1. amorphous In-Ga-Zn-O (In:Ga:Zn = 1:4:1), O atom (neighbours Ga at 1.88 Å (which has 4 O), Ga at 1.96 Å (5 O), Ga at 2.02 Å (5 O); 2.61 Å from the defect) at an O vacancy (charge +2; the missing O was bonded to 1 In and 2 Ga; nearest metals In at 1.8 Å, Ga at 2.2 Å, Ga at 2.5 Å, In at 3.2 Å and Ga at 3.5 Å): HSE06 ΔSCF on r2SCAN geometries (remark: not checked against measurements; a learned potential made the glass; includes a lasting rearrangement of the glass; without the cell's charged background, about 0.2 eV higher per unit of positive charge) core-level O 1s binding-energy shift (relative to its element's mean in the defect-free film) 0.08 eV
2. HfZrO₄ (hafnium zirconate) (space group P1̄), Mn in an interstitial position, an ordered alloy: r2SCAN with HSE06 band edges (remark: a lower state may be missing; such peaks were too low in GaN) emission peak if radiative (electron capture at charge +3) 2.06 eV
3. adsorbate-free buckled-dimer Si(100)-p(2×2) surface, one impact of a neutral 25 eV H atom, incident along the normal, on a line that passes 1.79 Å from Si at the top and 0.84 Å from Si 1.4 Å below the top, slab at 0 K: r2SCAN molecular dynamics (remark: the pseudopotentials make the closest collision's repulsion too low; one trajectory, not a mean) greatest depth of the H (below the host's highest atom, negative above it) 4.63 Å, closest approach of the projectile to any Si atom 0.72 Å, greatest recoil energy of any of the slab's Si atoms 2.92 eV
4. TaSi₂ (tantalum disilicide) (space group P6₂22), dissolved Nb, rich limits set by the pure elements or spontaneous vacancies, ignoring other compounds: PBEsol on r2SCAN geometries (remark: the same calculation in r2SCAN missed its lab check; this route is in doubt) equilibrium activation energy of diffusion by Ta vacancies, from its most stable site (Ta-rich) 8.85 eV, equilibrium activation energy of diffusion by Ta vacancies, from its most stable site (Si-rich) 7.10 eV
5. amorphous In-Ga-Zn oxide (In:Ga:Zn = 1:3:6), Zn atom (with a share of the trapped electrons; neighbours O at 1.98 and 2.07 Å; H at 1.69 Å; nearest metal Ga at 2.58 Å; 1.67 Å from the defect) at an O vacancy with one H 2.9 Å away (charge -1; as H on metal; the missing O was bonded to 1 Ga and 3 Zn; the metals nearest to the vacant site are Zn at 1.7 Å, Ga at 1.7 Å, Zn at 1.7 Å, Zn at 2.6 Å and Zn at 2.9 Å): DFT (r2SCAN) (remark: such values missed their lab check; a learned potential made the glass; metals trap two of the electrons, and in HSE06 such forms are almost never as stable as charge +1) quadrupole coupling C_Q of ⁶⁷Zn 16.7 MHz, field-gradient asymmetry η 0.61
6. alpha-gallium(III) nitride, Li–Ca defect pair (Liᵢ–Ca_Ga), charge 0, atom: Li with 3 N at 1.85 to 1.94 Å and 6 Ga at 2.26 to 2.44 Å, part of the defect: r2SCAN ΔSCF (remark: such values missed their lab check, which had only other elements) core-level Li 1s binding-energy shift (relative to Li on Ga's site at charge -2) 3.06 eV, initial-state part of the Li 1s shift (relative to Li on Ga's site at charge -2) 3.56 eV, final-state (screening) part of the Li 1s shift (relative to Li on Ga's site at charge -2) -0.50 eV
7. Pt(111)/wz-AlN(0001)/Pt(111) heterostructure under short-circuit conditions, 8 cation planes thick, fcc Pt strained to fit the film, single domain, with 1/3 O added for each outermost cation at its top interface, polarized toward the top interface: LDA on r2SCAN+rVV10 geometries (remark: not checked against measurements; an electrode reconstructed; an interface reacted; an electrode reconstructed in the reference capacitor) shift of the top interface's electron barrier from the stoichiometric interface's -1.20 eV
8. ZB gallium(III) arsenide, vacancy–O defect pair (V_As–O_As), net spin 1 μB at charge +1 and 0 μB at charge 0, in a metastable form at charge +1: DD-r2SCAN (remark: one charge is never the lowest (negative U); one vibration describes it poorly; such values missed their lab check) effective phonon energy (charge +1, along the +1/0 configuration coordinate) 9 meV, Huang Rhys factor (charge 0, from the geometry of charge +1) 31, effective phonon energy (charge 0, along the +1/0 configuration coordinate) 10 meV
9. Rh (space group Fm-3m), step along [1-12] on the (110) surface, unreconstructed, one layer high, from the vicinal (7 5 -1) surface with terraces 6.5 Å wide: RPBE on rescaled PBEsol geometries (remark: rough, as it depends on the slab's thickness; such dipoles came out smaller than the few measured ones) step dipole moment per period (positive if it lowers the work function) -0.026 D
10. grain-boundary diffusion of Re along the Σ11 (113)[11̄0] symmetric tilt boundary of fcc Ir: RPBE (remark: the same calculation in r2SCAN missed its lab check; not relaxed in its magnetic state) segregation energy from its most stable site in bulk Ir (negative if bound) -0.05 eV
11. interstitial O near the interface of amorphous HfO2 on amorphous In2O3, 1.7 Å into the amorphous HfO2 from interface 2, bonded to 2 In + 1 O at charge +2, bonded to 2 Hf + 1 In at charge -2: hybrid DFT (HSE06) (remark: one site in one model; shallow levels aren't counted; includes a wider rearrangement of the stack; the defect moves or rebonds away from this site; its depth differs with its charge) stable charge with the Fermi level at the VBM of amorphous In2O3 2 e, stable charge with the Fermi level at the CBM of amorphous In2O3 -2 e
12. atomic C overlayer on Al/Cu-terminated η2-CuAl(001) (b < c < a setting), 1.23 nm² cell: rev-vdW-DF2 (remark: the surface itself rearranges; lies above a mixture of thinner and denser layers in rev-vdW-DF2) work function (8.9 per nm²) 4.29 eV, mean Bader charge per adsorbate (8.9 per nm²) -2.19 e